{"formula": "Lu2InGaO6", "sg": "#146", "xc": "HSEsol", "calculated VBM–CBM gap [eV]": 4.31}
{"formula": "Co3Pt2Ni3", "sg": "P-4m2", "case": "+0.8% biaxial strain in the (001) plane", "xc": "LDA", "average volume per atom [Å^3/atom]": 11.4}